DFT results

- Σ17 (530)[001] symmetric tilt boundary in bcc tungsten containing boron impurities, interstitial, 1.14 solute atoms per nm²: PBEsol + Landauer transport (remark: the same calculation in r2SCAN missed its lab check on pure metals' clean boundaries; may not be converged) solute-induced increase in specific grain boundary resistance -0.12 fΩ m², area-normalized resistance 1.28 fΩ m², mean probability of electron backscattering at the interface 54.1 %, areal Landauer conductance 0.4238 ×10¹⁵ S/m²
- O vacancy in the interfacial region between Al$_{2}$O$_{3}$ and the As-terminated In$_{0.5}$Ga$_{0.5}$As(001) substrate, 1.8 Å into the amorphous Al2O3 from interface 1, the upper As-terminated (001) face of In0.5Ga0.5As against Al2O3, at a site bonded to 4 Al: r²SCAN (remark: one site in one model; shallow levels aren't counted) defect charge q stable over the whole In$_{0.5}$Ga$_{0.5}$As bandgap 0.00 e
- amorphous indium gallium zinc oxide with an atomic ratio of In:Ga:Zn = 3:2:1, O atom (bonded to 1 Ga and 2 Zn; 1.98 Å from the defect) at interstitial H (charge +1; as a hydroxyl; nearest metals In at 2.6 Å, In at 2.7 Å, In at 2.7 Å, Ga at 2.8 Å and In at 3.0 Å): r²SCAN (remark: such values missed their lab check; a learned potential made the glass) ¹⁷O quadrupolar coupling constant C_Q -4.13 MHz, electric-field-gradient (EFG) asymmetry η 0.48
- a single W adatom on Rh(111) under 1.5% of biaxial tension: PBEsol shortest distance to an Rh atom at the transition state of the lowest-barrier hop 2.23 angstrom, z$_{TS}$ − z$_{top}$(clean) for the lowest-barrier hop 1.56 angstrom, net Bader charge at the saddle point of the lowest-energy hopping path 0.73 e, abs(μ$_{spin}$) on the adatom (Hirshfeld, easiest-hop saddle) 0.00 μ_B
- wurtzite BeO (#186), C$_\text{O}$-Vac$_\text{O}$ pair, in the lowest form on its migration path: r²SCAN (remark: a rival form or path lies close; not checked against measurements) algebraically smallest eigenvalue of P$_{ij}$, the elastic dipole tensor, in the -2 charge state with E$_{F}$ at the valence-band edge (positive if the crystal expands) 1.1 eV, second-largest principal value of the elastic dipole tensor P$_{ij}$ at q = -2 with the Fermi level at the valence band edge (positive sign for expansion) 14.2 eV, maximum eigenvalue of the elastic dipole tensor P$_{ij}$ for q = -2 and E$_{F}$ = E$_{VBM}$ (positive = expansive) 16.9 eV
- acidic hydrolysis of the Si-Si bond of Si(SiH$_{3}$)$_{2}$F-SiH$_{3}$ (Si cluster model) by H$_{3}$O⁺(aq), 3 further explicit waters, etchant at 1 mol/L, associative path: LC-ωPBE-D3(BJ)/SMD//B3LYP-D4 (remark: this method missed its lab check; a structure keeps a stray imaginary mode; probably too high, as the hydronium must stay beside the bond) G$_{rel}$ of the intermediate (adduct, 25 °C, separated reactants as reference) 90.9 kJ mol⁻¹
- zircon-type ZrSiO$_{4}$, Al$_\text{Si}$, charge +1, spin 1, about C2 symmetry, nucleus: Zr with 8 O at 2.06 to 2.30 Å, 2.22 Å from the atom with the most spin, mean of 2 alike: r2SCAN on HSE06 geometries (remark: a lower, rearranged state exists; the isotropic part is numerically unsure by about 3 MHz; the isotropic part lacks core polarization; in a test radical the isotropic part was over 25% off the all-electron value) ⁹¹Zr isotropic hyperfine coupling constant 3.74 MHz
- H/InN(0001), reaction SiH2(g) + H* → SiH3* (insertion in a surface bond) at a surface In atom, H on three top atoms in four, 1.30 nm² cell: RPBE//r2SCAN+rVV10 (remark: not checked against measurements; a structure isn't fully relaxed) ΔE$_{ads}$ before reaction (negative if bound) -1.50 eV, ΔE$_{rxn}$ from the separated reactants to the product, at the most favourable site found -2.60 eV
- Ti(CH3)Cl3 adsorbed on Si-terminated C54-TiSi2(111) precovered with 17.6 H per nm², 1.36 nm² cell: RPBE//rev-vdW-DF2 (remark: the layer has a lower arrangement that the search missed; the search may have missed a lower arrangement of the layer; may include a further rebuilding of the surface; a rough estimate, and no saddle; the path's top lies elsewhere) molecular penetration barrier of the covering layer, gas-phase reference 1.51 eV
- the reaction CH3NH2* → CH3* + NH2* on Sc/Si-terminated ScSi(010) (axes c < a < b): optB88-vdW//rev-vdW-DF2 (remark: the same calculation in rev-vdW-DF2 missed its lab check) forward activation barrier from the adsorbed reactant 1.33 eV, apparent activation barrier, referenced to the gas-phase reactant 0.12 eV
- hexagonal Co (#194), substrate-free layer, 0.79 nm thick, parallel to the (0001) plane, 4 atomic layers, with 9.6 Cl atoms/nm² adsorbed in an ordered layer on the top face, 300 K, current along [11-20]: r2SCAN on rescaled PBEsol geometries (remark: not checked against measurements; a lower magnetic state may have been missed; the adsorbed atoms are so close that they probably repel and overlap) width-normalized ballistic conductance 8.35 G₀/nm, G$_{ballistic}$/A 0.809 ×10¹⁵ S/m², ballistic conductance per unit area relative to bulk 0.763, conductivity normalised by its bulk value at the same constant τ 0.708, majority-spin fraction of the ballistic conductance 54 %, ballistic conductance normalised by that of the bare film for the same transport direction 0.779
- β-Ga2O3 (C2/m), Sn on Ga's site next to interstitial H, charge 0, on the Ga site with 6 O at 1.94 to 2.07 Å: r²SCAN mean Bader charge per atom for 2 O atoms lying 1.7 Å from the defect center -1.29 e, mean Bader charge per atom for 2 Ga atoms lying 2.2 Å from the defect center 1.86 e, Bader charge on a single O atom at 2.5 Å from the defect centre -1.31 e, mean Bader charge per atom for 2 O atoms lying 2.6 Å from the defect center -1.30 e, Bader charge on a single O atom at 2.8 Å from the defect centre -1.30 e, mean Bader charge per atom for 2 O atoms lying 3.2 Å from the defect center -1.31 e
- pristine copper (111) substrate, C atom (bonded to H, 2 C and Ru; one of 2 alike) of intact adsorbed tricarbonyl(1,3-cyclohexadiene)ruthenium, coverage 1.14 per nm²: PBEsol ΔSCF on r2SCAN+rVV10 geometries (remark: its lab check passed, but had no case like this; partly dissociated, with a bond stretched by over 18%; at best metastable, as a reacted form is lower) C 1s BE (vs. E$_{F}$, one-point calibration to experiment) 284.32 eV
- splitting of the silicon model compound SiH(SiH$_{3}$)$_{2}$-SiH$_{3}$ at the Si-Si bond by the OH⁻ anion in water, 3 further explicit waters, etchant at 1 mol/L, associative path: ωB97M-V/SMD//B3LYP-D4 (remark: this method missed its lab check) gas-phase electronic term ΔE‡_gas of the Gibbs energy of activation at 25 °C -84.8 kJ mol⁻¹, ZPE contribution to ΔG‡ at 25 °C 10.7 kJ mol⁻¹, thermal enthalpy contribution to ΔG‡ at 25 °C -0.9 kJ mol⁻¹
- a-InZnO (In:Zn = 1:1), O atom (bonded to 2 In and 1 Zn; to 2 In and 2 Zn without the defect; 1.78 Å from the defect) at an O vacancy (charge +2; the missing O was bonded to 1 In and 2 Zn; nearest metals Zn at 2.0 Å, In at 2.1 Å, Zn at 2.4 Å, Zn at 3.4 Å and Zn at 3.4 Å): HSE06 on r2SCAN geometries (remark: such values missed their lab check; a learned potential made the glass; includes a lasting rearrangement of the glass) ¹⁷O quadrupolar coupling constant C_Q 4.32 MHz
- otherwise clean GaP(001)-2×4 with mixed dimers, reaction C2H5* + H* → C2H6(g) (recombinative desorption) at the two atoms of one dimer (Ga-C2H5 and P-H), 2.36 nm² cell: RPBE//r2SCAN+rVV10 (remark: r2SCAN+rVV10 missed its lab check on barriers; a higher saddle may lie on the way; the surface rearranged as it relaxed) activation energy 1.56 eV, E$_{a}$,rev (from adsorbed products) 1.75 eV
- Al$_{2}$O$_{3}$ film on the GaN(0001) substrate, Ga atom (bonded to 4 N at 1.92 to 2.02 Å; 2.4 Å from the defect's centre; 3.5 Å into the GaN from the interface at the Ga face (0001) of GaN) at interstitial H (charge +1; 1.3 Å into the GaN from the interface at the Ga face (0001) of GaN) in a stack: HSE06 ΔSCF (remark: atoms' shifts narrowly missed their lab check; one small model of the interface; the glass has partly ordered) Ga 2p binding energy shift referenced to the average in the interior of defect-free GaN 0.52 eV
- aqueous cleavage of the Si-O bond of Si(OH)2F-OH by F⁻ with NH4⁺, 3 further explicit waters, etchant at 1 mol/L, its parts already together, associative path: PBE0-D3(BJ)/SMD//B3LYP-D4 (remark: this method missed its lab check; the change with temperature is unreliable) log10 of the per-bond transition state theory rate in s⁻¹ at 80 °C with 1 M preformed etchant complex 4.0
- the reaction Ru(CH2CHCHCH2)(PhEt)* → Ru(cyclo[C(CHCH3)CHCHCHCHCH])(CH2CHCHCH2)* + H* on Ru(0001), PhEt: ethylbenzene: harmonic transition-state theory on rev-vdW-DF2 (remark: this method missed its lab check on barriers; the barrier may be far too high, as the path may not begin at the reactant's lowest pose) log10 of the reaction probability per gas-surface collision at 300 °C 0.0
- In4AsP3 (P-43m), Te on P's site, an ordered alloy: r2SCAN+rVV10 with HSE06 band edges + a hydrogenic model with r2SCAN's band mass (remark: this method missed its lab check) (+/0) charge transition level above the VBM 1.14 eV, (+/0) charge transition level below the CBM 0.01 eV
- Mo(NH$_{2}$)(CO)$_{4}$* dissociation to Mo(NH)(CO)$_{4}$* and H* on the Mo/N termination of β-Mo$_{2}$N(001): harmonic transition-state theory on RPBE//rev-vdW-DF2 (remark: the barrier may be far too high, as the path may not begin at the reactant's lowest pose) log10(k$_{rev}$/s⁻¹) at 300 °C, per site at unit coverages 2.6
- an extra H atom in amorphous Ti42C17N41, in one cell, at the highest saddle of the easiest endless path, with nearby atoms C 1.11, Ti 1.81, C 1.85 Å away, without zero-point energy: RPBE on rescaled r2SCAN geometries (remark: not checked against measurements; for H in metallic glasses such barriers are mostly above the measured ones; a learned potential made the glass) permeation activation energy E$_{P}$ per atom with respect to H$_{2}$ gas 1.02 eV, activation energy for diffusion 1.48 eV
- GaEt3 adsorbed on bare In0.5Ga0.5As(110), coverage 0.69 per nm², intact: r2SCAN+rVV10 (remark: the alloy is an ordered stand-in) sum of the net atomic Bader charges over the adsorbate -0.12 e, adsorption-induced change in vacuum level, ΔE$_{vac}$ -0.14 eV
- the reaction SiHCl3* → SiCl3* + H* on Si-terminated NiSi2(111) precovered with 5.2 CH2CHCH2 per nm², 1.15 nm² cell: rev-vdW-DF2 (remark: this method missed its lab check on clean surfaces' barriers; the layer has a lower arrangement that the search missed; the surface itself rearranges; the search may have missed a lower arrangement of the layer; no saddle was found on the path; it binds differently on the clean surface) difference in the proposed energy profile's maximum, precovered minus clean surface, with the gas phase as energy zero 0.39 eV